r2SCAN+SOC predicts that a (101)-oriented intermetallic NbW₄Mo₅ surface [P4/mmm, #123] (9.3-Å-thick slab) has a work function Φ of 3.86 eV.
PET-OMat-S (machine-learned potential) gives platinum nickel palladium germanide (Pt₄NiPd₃Ge₄) [I4̄2m, #121] (remark: doubtful: the cell and its end members may not have kept one structure) a mixing energy relative to PtNiGe and PtPdGe in the P4/nmm structure of 9.372 meV per atom.
vdW-DF3-opt1 gives the (100) surface of titanium nickel silicide (TiNiSi₂) [P4/nmm, #129] (10.7-Å-thick slab) a work function Φ of 4.63 eV.
GAM gives a neutral N interstitial in intermetallic Sc₆Au₅Ga [C2/m, #12] (36-atom simulation cell) an average DOS within approximately ±0.4 eV of the Fermi level of 0.908 states/eV per atom.